First-principles data

* CrAlF₆ (R3̄), neutral copper at an interstitial site, 32-atom cell: r2SCAN+rVV10 net spin moment of the cell 13 μB, largest spin moment on one atom 2.782 μB
* In₇PAs₄Sb₂ (R3m), neutral arsenic-on-indium antisite defect (site 3 of 7), 42-atom cell: DFT (r2SCAN) net spin moment of the cell 0.000 μB, largest spin moment on one atom 0.000 μB